First-principles data

At the r2SCAN level, Cu₅Ga [C2/m, #12] shows a field gradient Vzz (Ga) of 0.57 ×10²¹ V/m², a field gradient's asymmetry (Ga) of 0.50, a quadrupole coupling size (Ga) of 2.36 MHz and a highest NQR line (Ga) of 1.23 MHz.

According to r2SCAN, RbLiMg(BH₄)₄ [Aea2, #41] has a field gradient Vzz (Rb) of 1.39 ×10²¹ V/m², a field gradient's asymmetry (Rb) of 0.40, a quadrupole coupling size (Rb) of 4.48 MHz, a highest NQR line (Rb) of 2.30 MHz, a field gradient Vzz (Li) of -0.062 ×10²¹ V/m² and a field gradient's asymmetry (Li) of 0.58.

At the r2SCAN level, Ti₄CSb₂P [P3̄m1, #164] shows a field gradient Vzz (P) of 0.30 ×10²¹ V/m² and a field gradient's asymmetry (P) of 0.00.

At the r2SCAN level, Ga₂Al₅ [C2/c, #15] shows a field gradient Vzz (Ga) of -1.14 ×10²¹ V/m², a field gradient's asymmetry (Ga) of 0.95, a quadrupole coupling size (Ga) of 4.70 MHz and a highest NQR line (Ga) of 2.68 MHz.

At the r2SCAN level, YVPd6 [P4/mmm] shows a field gradient Vzz (Y) of 0.50 ×10²¹ V/m², a field gradient's asymmetry (Y) of 0.00, a field gradient Vzz (V) of -2.33 ×10²¹ V/m², a field gradient's asymmetry (V) of 0.00, a quadrupole coupling size (V) of 2.93 MHz and a highest NQR line (V) of 0.629 MHz.

According to r2SCAN, α-BaZn₂As₂ [Pnma, #62] has a field gradient Vzz (Ba) of -4.59 ×10²¹ V/m², a field gradient's asymmetry (Ba) of 0.52, a quadrupole coupling size (Ba) of 26.2 MHz and a highest NQR line (Ba) of 13.7 MHz.

According to r2SCAN, CrCo5As [P4/mmm] has a field gradient Vzz (Cr) of -0.43 ×10²¹ V/m², a field gradient's asymmetry (Cr) of 0.00, a quadrupole coupling size (Cr) of 1.56 MHz, a highest NQR line (Cr) of 0.779 MHz, a field gradient Vzz (As) of 5.73 ×10²¹ V/m² and a field gradient's asymmetry (As) of 0.00.

At the r2SCAN+rVV10 level, Sr₂MnInSe₅ [Cmc2₁, #36] shows a field gradient Vzz (Mn) of 1.74 ×10²¹ V/m², a field gradient's asymmetry (Mn) of 0.34, a quadrupole coupling size (Mn) of 13.9 MHz, a highest NQR line (Mn) of 4.07 MHz, a field gradient Vzz (In) of 9.85 ×10²¹ V/m² and a field gradient's asymmetry (In) of 0.89.

According to r2SCAN, CsY(BH4)4 [I41/a] has a field gradient Vzz (B) of -0.73 ×10²¹ V/m², a field gradient's asymmetry (B) of 0.19, a quadrupole coupling size (B) of 0.717 MHz and a highest NQR line (B) of 0.360 MHz.

At the r2SCAN+U level, BaHo₂CoO₅ [Pnma, #62] shows a field gradient Vzz (Ba) of 10.4 ×10²¹ V/m², a field gradient's asymmetry (Ba) of 0.07, a quadrupole coupling size (Ba) of 59.6 MHz, a highest NQR line (Ba) of 29.8 MHz, a field gradient Vzz (Co) of 9.77 ×10²¹ V/m² and a field gradient's asymmetry (Co) of 0.53.

At the r2SCAN level, Na₂ZnPH [P2₁/m, #11] shows a field gradient Vzz (H) of 0.49 ×10²¹ V/m², a field gradient's asymmetry (H) of 0.08, a quadrupole coupling size (H) of 0.034 MHz and a highest NQR line (H) of 0.026 MHz.

According to r2SCAN, SrYIrO6 [P-31c] has a field gradient Vzz (Sr) of -0.83 ×10²¹ V/m², a field gradient's asymmetry (Sr) of 0.00, a quadrupole coupling size (Sr) of 6.12 MHz, a highest NQR line (Sr) of 1.02 MHz, a field gradient Vzz (Y) of 6.06 ×10²¹ V/m² and a field gradient's asymmetry (Y) of 0.00.

At the r2SCAN level, SrRu₂Ga₅ [Immm, #71] shows a field gradient Vzz (Sr) of 4.96 ×10²¹ V/m², a field gradient's asymmetry (Sr) of 0.16, a quadrupole coupling size (Sr) of 36.6 MHz, a highest NQR line (Sr) of 6.09 MHz, a field gradient Vzz (Ru) of -5.16 ×10²¹ V/m² and a field gradient's asymmetry (Ru) of 0.83.

At the r2SCAN level, Ca2MgAg4Ga3 [P-4m2] shows a field gradient Vzz (Ca) of 1.09 ×10²¹ V/m², a field gradient's asymmetry (Ca) of 0.43, a quadrupole coupling size (Ca) of 1.08 MHz, a highest NQR line (Ca) of 0.227 MHz and a field gradient Vzz (Mg) of 0.03 ×10²¹ V/m².

According to r2SCAN+U, BaPbCu₂F₈ [I422, #97] has a field gradient Vzz (Ba) of 7.00 ×10²¹ V/m², a field gradient's asymmetry (Ba) of 0.00, a quadrupole coupling size (Ba) of 39.9 MHz, a highest NQR line (Ba) of 20.0 MHz, a field gradient Vzz (Pb) of 2.71 ×10²¹ V/m² and a field gradient's asymmetry (Pb) of 0.00.

According to r2SCAN, WPd₉Cu₂ [P4/mmm, #123] has a field gradient Vzz (Cu) of 0.65 ×10²¹ V/m², a field gradient's asymmetry (Cu) of 0.00, a quadrupole coupling size (Cu) of 3.45 MHz and a highest NQR line (Cu) of 1.73 MHz.